Computed values

monoclinic RuCoZr₂Hf₂Si₄ (#8)
functional: TPSS
density of electronic states g(E) within roughly 0.4 eV on either side of the Fermi level: 0.564 states/eV per atom

Y2Sc3InN6 (Pm), neutral Y vacancy (site 1 of 2), 24-atom cell
functional: DFT-PBEsol
remark: doubtful
cell spin magnetic moment: 0.449 μB
maximum site-projected spin moment: 0.092 μB

(100) tetragonal Ta₂ZrN surface (#129), slab thickness = 9.9 Å
functional: DFT (r2SCAN)
average nearest-neighbor distance ⟨dNN⟩: 2.282 Å
vertical distance between the film's topmost and bottommost nuclei: 8.256 Å
minimum nearest-neighbour distance: 1.956 Å

(112̄0) rhombohedral AlZnAsS surface (#160), slab thickness = 7.8 Å
functional: N12
electron affinity: 3.3 eV